r2SCAN shifted to the HSE06 gap predicts that Y$_{3}$InS$_{6}$ [Cmc2$_{1}$] has a long-wavelength refractive index of 2.43, a high-frequency dielectric constant of 5.90, a refractive index n (λ = 589 nm) of 2.56, a Δn(λ → ∞) of 0.083, a Δn(589 nm) of 0.098 and an Abbe no. of 14.

r2SCAN+rVV10 gives Ba$_{5}$Cd$_{2}$Sb$_{4}$O$_{2}$ [C2/m] a m$_{e}$*[010] of 0.14 m_e, an effective mass m$_{n}$* for electrons 2° away from [10$\bar{1}$] of 0.78 m_e and a m$_{e}$* (22° from c*) of 2.2 m_e.